Simulation summary

With r2SCAN+rVV10, we obtain for SiMe3(NMe2) adsorbed on hydroxylated α-Al2O3(0001), with 5.1 terminal OH and 5.1 bridging OH per nm² (0.73 intact molecules per nm²) (remark: a bond of the surface opens) a closest bonding distance of adsorbate N to surface Al of 2.11 Å, a largest change in silicon-nitrogen bond length on adsorption of 0.123 Å, a largest change in carbon-nitrogen bond length on adsorption of 0.049 Å and a largest change in silicon-carbon bond length on adsorption of -0.030 Å. Calculations on the reaction cyclo[CCHCHCHCHCH]* → CHCHCHCHCCH* on W(110) with optB88-vdW//rev-vdW-DF2 (remark: the same calculation in rev-vdW-DF2 missed its lab check) yield a forward barrier Ea,fwd, referenced to the adsorbed reactant of 0.76 eV. With DFT-HSE06, we obtain for an added Al atom (bonded to 3 N at 1.75 to 1.81 Å; 1.8 Å into the amorphous Si3N4 from the interface) at a Si dangling bond (backed by three N) with Al in place of the Si (charge 0; 1.8 Å into the amorphous Si3N4 from the interface) in a stack of SiO₂/Si₃N₄ (remark: one small model of the interface) a ground-state intrinsic atomic orbital charge q_IAO of Al of 1.26 e. Calculations on LiF in Fm-3m (in tension along [100], other stresses relaxed) with DFT-r2SCAN yield a dilatation at 1% applied strain in tension of 0.5 %, a dilatation at 2.5% applied strain in tension of 1.2 %, a dilatation at 5% applied strain in tension of 2.6 % and a dilatation at 7.5% applied strain in tension of 4.0 %. With r2SCAN-D4/SMD//B3LYP-D4, we obtain for the aqueous cleavage of the Si-O bond of Si(OSiH3)3-OH (a cluster model of SiO2) by H3PO4 with H3O⁺ (3 further explicit waters, etchant at 1 mol/L, its parts already together, associative path) (remark: this method missed its lab check; in ωB97M-V/SMD it lies below a neighboring minimum, so is no barrier from that side) a ΔG‡(TS2) with respect to the separated reactants for Si–O bond scission at 25 °C of 63.2 kJ mol⁻¹. Calculations on tantalum at the zirconium position in monoclinic zirconia in P2₁/c, #14 (charge 0, spin 1/2, about C1 symmetry, nucleus: Zr with 7 O at 2.06 to 2.27 Å, 3.47 Å from the atom with the most spin) with r2SCAN on HSE06 geometries (remark: hardly checked against measurements for such a metal; the isotropic part is numerically unsure by about 3 MHz; the isotropic part lacks core polarization; in a test radical the isotropic part was over 25% off the all-electron value) yield a ⁹¹Zr isotropic hyperfine coupling constant of -2.83 MHz. With rev-vdW-DF2, we obtain for an ordered monolayer of the carboxylic acid C12H25NO2 (R-COOH → RCOO* + ½ H2, R = 11-aminoundecyl) on bare (100) surface of TiN (areal density 3.74 nm⁻², 1-molecule supercell) (remark: this kind of calculation missed its lab check) a monolayer thickness d between the uppermost atoms of the uncoated substrate and of the molecules, neglecting H of 12.7 Å. With DD-PBE0 on HSE06 geometries, we obtain for N on P's site next to a vacancy of In in zinc-blende InP in F-43m (charge -2, spin 1/2, about Cs symmetry, nucleus: In with 4 P at 2.55 to 2.58 Å, 2.55 Å from the atom with the most spin) (remark: the isotropic part lacks core polarization) a ¹¹⁵In isotropic hyperfine constant of -89.5 MHz and a ¹¹⁵In dipolar hyperfine coupling T (A∥ = A_iso + 2T) of -1.56 MHz.